First-principles data

r²SCAN+U+rVV10 run on titanium oxybromide (TiOBr) [#59] finished: in-plane electron mass = 1.4 m₀, conduction-band density-of-states effective mass = 5.0 m₀, conduction band effective density of states Nc at 300 K = 2.8e+20 cm^-3, energy offset of the next same-spin conduction band = 0.32 eV, valence-band hole effective mass = 3.7 m₀, in-plane hole effective mass = 2.8 m₀
r²SCAN+rVV10 run on ScInBr4 [#12] finished: in-plane electron mass = 1.1 m₀, conduction-band density-of-states effective mass = 3.0 m₀, conduction band effective density of states Nc at 300 K = 1.3e+20 cm^-3, gap to the next-higher conduction band = 0.84 eV, valence-band hole effective mass = 0.79 m₀, in-plane hole effective mass = 0.54 m₀
r²SCAN+rVV10 run on lanthanum oxynitrate (LaO(NO3)) [#54] finished: in-plane electron mass = 7.5 m₀, conduction-band density-of-states effective mass = 13 m₀, conduction band effective density of states Nc at 300 K = 1.2e+21 cm^-3, gap to the next-higher conduction band = 0.00 eV, valence-band hole effective mass = 3.3 m₀, in-plane hole effective mass = 3.9 m₀
r²SCAN+rVV10 run on RaPdCl5 [Immm] finished: in-plane electron mass = 0.11 m₀, conduction-band density-of-states effective mass = 1.0 m₀, conduction band effective density of states Nc at 300 K = 2.6e+19 cm^-3, energy offset of the next same-spin conduction band = 0.83 eV, valence-band hole effective mass = 0.13 m₀, in-plane hole effective mass = 0.086 m₀
r²SCAN+rVV10 run on NaSeO2 [#13] finished: in-plane electron mass = 0.68 m₀, conduction-band density-of-states effective mass = 3.7 m₀, conduction band effective density of states Nc at 300 K = 1.8e+20 cm^-3, gap to the next-higher conduction band = 0.01 eV, valence-band hole effective mass = 2.0 m₀, in-plane hole effective mass = 1.4 m₀
r²SCAN+U+rVV10 run on C2H7MnO8P [P21/c] finished: in-plane electron mass = 11 m₀, conduction-band density-of-states effective mass = 8.8 m₀, conduction band effective density of states Nc at 300 K = 6.6e+20 cm^-3, energy offset of the next same-spin conduction band = 0.01 eV, valence-band hole effective mass = 21 m₀, in-plane hole effective mass = 14 m₀
r²SCAN+rVV10 run on vanadium diselenide (VSe2) [#64] finished: in-plane electron mass = 0.86 m₀, conduction-band density-of-states effective mass = 4.5 m₀, conduction band effective density of states Nc at 300 K = 2.4e+20 cm^-3, energy offset of the next same-spin conduction band = 0.00 eV, valence-band hole effective mass = 1.7 m₀, in-plane hole effective mass = 1.9 m₀
r²SCAN+rVV10 run on bayerite Al(OH)3 [P21/c] finished: in-plane electron mass = 0.46 m₀, conduction-band density-of-states effective mass = 0.45 m₀, conduction band effective density of states Nc at 300 K = 7.5e+18 cm^-3, gap to the next-higher conduction band = 2.09 eV, valence-band hole effective mass = 7.6 m₀, in-plane hole effective mass = 8.4 m₀
r²SCAN+rVV10 run on C2H3CuN4 [#14] finished: in-plane electron mass = 4.0 m₀, conduction-band density-of-states effective mass = 4.8 m₀, conduction band effective density of states Nc at 300 K = 2.7e+20 cm^-3, gap to the next-higher conduction band = 0.00 eV, valence-band hole effective mass = 3.8 m₀, in-plane hole effective mass = 2.6 m₀
r²SCAN+rVV10 run on Pb(O2)Br2 [#12] finished: in-plane electron mass = 20 m₀, conduction-band density-of-states effective mass = 12 m₀, conduction band effective density of states Nc at 300 K = 9.9e+20 cm^-3, energy offset of the next same-spin conduction band = 0.00 eV, valence-band hole effective mass = 3.4 m₀, in-plane hole effective mass = 2.3 m₀
r²SCAN+rVV10 run on Mg5GeBr12 [#12] finished: in-plane electron mass = 0.53 m₀, conduction-band density-of-states effective mass = 1.0 m₀, conduction band effective density of states Nc at 300 K = 2.6e+19 cm^-3, gap to the next-higher conduction band = 0.45 eV, valence-band hole effective mass = 2.9 m₀, in-plane hole effective mass = 2.1 m₀
r²SCAN+rVV10 run on AgPdBr3 [#2] finished: in-plane electron mass = 4.0 m₀, conduction-band density-of-states effective mass = 6.9 m₀, conduction band effective density of states Nc at 300 K = 4.6e+20 cm^-3, gap to the next-higher conduction band = 0.15 eV, valence-band hole effective mass = 2.5 m₀, in-plane hole effective mass = 2.1 m₀
r²SCAN+U+rVV10 run on KFe2I8 [#12] finished: in-plane electron mass = 4.9 m₀, conduction-band density-of-states effective mass = 6.9 m₀, conduction band effective density of states Nc at 300 K = 4.6e+20 cm^-3, energy offset of the next same-spin conduction band = 0.38 eV, valence-band hole effective mass = 4.1 m₀, in-plane hole effective mass = 6.4 m₀
r²SCAN+rVV10 run on InGaSe3 [#11] finished: in-plane electron mass = 0.29 m₀, conduction-band density-of-states effective mass = 0.64 m₀, conduction band effective density of states Nc at 300 K = 1.3e+19 cm^-3, gap to the next-higher conduction band = 0.92 eV, valence-band hole effective mass = 0.75 m₀, in-plane hole effective mass = 0.52 m₀
r²SCAN+rVV10 run on orthorhombic silicon phosphide [#36] finished: in-plane electron mass = 0.42 m₀, conduction-band density-of-states effective mass = 1.3 m₀, conduction band effective density of states Nc at 300 K = 3.7e+19 cm^-3, gap to the next-higher conduction band = 0.01 eV, valence-band hole effective mass = 1.2 m₀, in-plane hole effective mass = 1.7 m₀
r²SCAN+rVV10 run on epsilon-molybdenum trioxide finished: in-plane electron mass = 0.73 m₀, conduction-band density-of-states effective mass = 2.6 m₀, conduction band effective density of states Nc at 300 K = 1.1e+20 cm^-3, gap to the next-higher conduction band = 0.05 eV, valence-band hole effective mass = 1.8 m₀, in-plane hole effective mass = 1.2 m₀
r²SCAN+rVV10 run on TaIrSe4 [#8] finished: in-plane electron mass = 0.41 m₀, conduction-band density-of-states effective mass = 1.1 m₀, conduction band effective density of states Nc at 300 K = 2.8e+19 cm^-3, gap to the next-higher conduction band = 1.00 eV, valence-band hole effective mass = 1.2 m₀, in-plane hole effective mass = 1.5 m₀
r²SCAN+rVV10 run on InSbS4 [#10] finished: in-plane electron mass = 0.50 m₀, conduction-band density-of-states effective mass = 0.99 m₀, conduction band effective density of states Nc at 300 K = 2.5e+19 cm^-3, gap to the next-higher conduction band = 1.79 eV, valence-band hole effective mass = 0.81 m₀, in-plane hole effective mass = 0.60 m₀
r²SCAN+rVV10 run on TlAg2ReBr8 [P2/m] finished: in-plane electron mass = 0.68 m₀, conduction-band density-of-states effective mass = 1.6 m₀, conduction band effective density of states Nc at 300 K = 4.9e+19 cm^-3, energy offset of the next same-spin conduction band = 0.43 eV, valence-band hole effective mass = 0.34 m₀, in-plane hole effective mass = 0.27 m₀
r²SCAN+rVV10 run on Ce2ScI6 [#12] finished: in-plane electron mass = 1.3 m₀, conduction-band density-of-states effective mass = 1.9 m₀, conduction band effective density of states Nc at 300 K = 6.7e+19 cm^-3, energy offset of the next same-spin conduction band = 0.06 eV, energy offset to the CBM of the other spin channel = 0.08 eV, valence-band hole effective mass = 5.5 m₀
r²SCAN+rVV10 run on InRhCl6 [#5] finished: in-plane electron mass = 4.6 m₀, conduction-band density-of-states effective mass = 4.8 m₀, conduction band effective density of states Nc at 300 K = 2.6e+20 cm^-3, gap to the next-higher conduction band = 0.11 eV, valence-band hole effective mass = 2.6 m₀, in-plane hole effective mass = 2.8 m₀
r²SCAN+rVV10 run on palladium nitrate (Pd(NO3)2) [#14] finished: in-plane electron mass = 7.9 m₀, conduction-band density-of-states effective mass = 17 m₀, conduction band effective density of states Nc at 300 K = 1.8e+21 cm^-3, gap to the next-higher conduction band = 0.00 eV, valence-band hole effective mass = 4.3 m₀, in-plane hole effective mass = 3.0 m₀
r²SCAN+rVV10 run on C2H8CaO6P2 [#15] finished: in-plane electron mass = 0.57 m₀, conduction-band density-of-states effective mass = 0.58 m₀, conduction band effective density of states Nc at 300 K = 1.1e+19 cm^-3, gap to the next-higher conduction band = 1.02 eV, valence-band hole effective mass = 5.1 m₀, in-plane hole effective mass = 3.4 m₀
r²SCAN+rVV10 run on CaAu2GeSe4 [#23] finished: in-plane electron mass = 0.39 m₀, conduction-band density-of-states effective mass = 0.67 m₀, conduction band effective density of states Nc at 300 K = 1.4e+19 cm^-3, gap to the next-higher conduction band = 1.25 eV, valence-band hole effective mass = 0.61 m₀, in-plane hole effective mass = 0.68 m₀
r²SCAN+rVV10 run on Na2Sb5O3(SCN)2F9 [#2] finished: in-plane electron mass = 3.2 m₀, conduction-band density-of-states effective mass = 6.4 m₀, conduction band effective density of states Nc at 300 K = 4.1e+20 cm^-3, gap to the next-higher conduction band = 0.01 eV, valence-band hole effective mass = 3.5 m₀, in-plane hole effective mass = 2.4 m₀
r²SCAN+rVV10 run on AgGaP2S6 [#61] finished: in-plane electron mass = 0.58 m₀, conduction-band density-of-states effective mass = 0.63 m₀, conduction band effective density of states Nc at 300 K = 1.3e+19 cm^-3, gap to the next-higher conduction band = 0.04 eV, valence-band hole effective mass = 6.4 m₀, in-plane hole effective mass = 4.8 m₀
r²SCAN+rVV10 run on AgPd2AuF8 [P-1] finished: in-plane electron mass = 20 m₀, conduction-band density-of-states effective mass = 15 m₀, conduction band effective density of states Nc at 300 K = 1.5e+21 cm^-3, energy offset of the next same-spin conduction band = 0.64 eV, valence-band hole effective mass = 4.6 m₀, in-plane hole effective mass = 5.5 m₀
r²SCAN+rVV10 run on C5H6AgN3O3 [#1] finished: in-plane electron mass = 3.6 m₀, conduction-band density-of-states effective mass = 3.1 m₀, conduction band effective density of states Nc at 300 K = 1.4e+20 cm^-3, gap to the next-higher conduction band = 0.09 eV, valence-band hole effective mass = 7.5 m₀, in-plane hole effective mass = 24 m₀
r²SCAN+rVV10 run on TaS2Br [#63] finished: in-plane electron mass = 0.50 m₀, conduction-band density-of-states effective mass = 1.9 m₀, conduction band effective density of states Nc at 300 K = 6.5e+19 cm^-3, gap to the next-higher conduction band = 0.13 eV, valence-band hole effective mass = 0.44 m₀, in-plane hole effective mass = 0.36 m₀
r²SCAN+rVV10 run on ScBr2Cl [#12] finished: in-plane electron mass = 2.2 m₀, conduction-band density-of-states effective mass = 3.8 m₀, conduction band effective density of states Nc at 300 K = 1.8e+20 cm^-3, gap to the next-higher conduction band = 0.00 eV, valence-band hole effective mass = 1.3 m₀, in-plane hole effective mass = 1.5 m₀
r²SCAN+U+rVV10 run on Hg3CrO2F6 [#12] finished: in-plane electron mass = 30 m₀, conduction-band density-of-states effective mass = 15 m₀, conduction band effective density of states Nc at 300 K = 1.5e+21 cm^-3, energy offset of the next same-spin conduction band = 0.76 eV, valence-band hole effective mass = 4.7 m₀, in-plane hole effective mass = 4.6 m₀
r²SCAN+rVV10 run on WNBr3 [#2] finished: in-plane electron mass = 3.9 m₀, conduction-band density-of-states effective mass = 5.2 m₀, conduction band effective density of states Nc at 300 K = 3e+20 cm^-3, gap to the next-higher conduction band = 0.02 eV, valence-band hole effective mass = 4.5 m₀, in-plane hole effective mass = 6.1 m₀